formula & method & remark & result \\
\hline
1L-GaSe/1L-HfS$_2$ & HSE06 with r2SCAN's spin-orbit shift & - & computed E$_g$(HfS$_2$) 2.007 eV; computed E$_g$(GaSe) 2.983 eV \\
SnS2 on Mo0.25W0.75Te2 & HSE06 with r2SCAN's spin-orbit shift & unreliable, as it has next to no gap & computed E$_g$(Mo$_{0.25}$W$_{0.75}$Te$_2$) 1.223 eV; computed E$_g$(SnS$_2$) 2.457 eV \\
1L-In2Se3-tet/1L-MoSeTe & HSE06 with r2SCAN's spin-orbit shift & - & computed E$_g$(MoSeTe) 1.592 eV; computed E$_g$(In$_2$Se$_3$-tet) 1.504 eV \\
Mo0.25W0.75S2 on WS2 & HSE06 with r2SCAN's spin-orbit shift & - & computed E$_g$(WS$_2$) 2.044 eV; computed E$_g$(Mo$_{0.25}$W$_{0.75}$S$_2$) 2.048 eV \\
1L-WSeS/1L-ZrS$_2$ & HSE06 with r2SCAN's spin-orbit shift & - & computed E$_g$(ZrS$_2$) 1.981 eV; computed E$_g$(WSeS) 1.904 eV \\
1L-Mo$_{0.75}$W$_{0.25}$Se$_2$/1L-MoTeSe & HSE06 with r2SCAN's spin-orbit shift & - & computed E$_g$(MoTeSe) 1.592 eV; computed E$_g$(Mo$_{0.75}$W$_{0.25}$Se$_2$) 1.776 eV \\
MoSTe on HfSe2 & HSE06 with r2SCAN's spin-orbit shift & unreliable, as it has next to no gap & computed E$_g$(HfSe$_2$) 1.132 eV; computed E$_g$(MoSTe) 1.490 eV \\
1L-In2Se3-oct/1L-PtTe$_2$ & HSE06 with r2SCAN's spin-orbit shift & unreliable, as it has next to no gap & computed E$_g$(PtTe$_2$) 0.646 eV; computed E$_g$(In$_2$Se$_3$-oct) 1.504 eV \\
1L-TiNBr/1L-ZrNBr & HSE06 with r2SCAN's spin-orbit shift & - & computed E$_g$(ZrNBr) 2.579 eV; computed E$_g$(TiNBr) 1.597 eV \\
Mo0.75W0.25S2 on SiH & HSE06 with r2SCAN's spin-orbit shift & - & computed E$_g$(SiH) 2.907 eV; computed E$_g$(Mo$_{0.75}$W$_{0.25}$S$_2$) 2.064 eV \\
1L-PtSTe/1L-ZrSSe & HSE06 with r2SCAN's spin-orbit shift & unreliable, as it has next to no gap & computed E$_g$(ZrSSe) 1.376 eV; computed E$_g$(PtSTe) 1.230 eV \\
Mo0.75W0.25S2 on WSSe & HSE06 with r2SCAN's spin-orbit shift & - & computed E$_g$(WSSe) 1.904 eV; computed E$_g$(Mo$_{0.75}$W$_{0.25}$S$_2$) 2.064 eV \\
1L-ZrSe$_2$/1L-ZrS$_2$ & HSE06 with r2SCAN's spin-orbit shift & - & computed E$_g$(ZrS$_2$) 1.981 eV; computed E$_g$(ZrSe$_2$) 1.075 eV \\
MoSeS on BiOBr & HSE06 with r2SCAN's spin-orbit shift & - & computed E$_g$(BiOBr) 3.083 eV; computed E$_g$(MoSeS) 1.938 eV \\
MoTe2 on SnSe & HSE06 with r2SCAN's spin-orbit shift & - & computed E$_g$(SnSe) 1.510 eV; computed E$_g$(MoTe$_2$) 1.367 eV \\
1L-WSeS/1L-Mo$_{0.25}$W$_{0.75}$Se$_2$ & HSE06 with r2SCAN's spin-orbit shift & - & computed E$_g$(Mo$_{0.25}$W$_{0.75}$Se$_2$) 1.741 eV; computed E$_g$(WSeS) 1.904 eV \\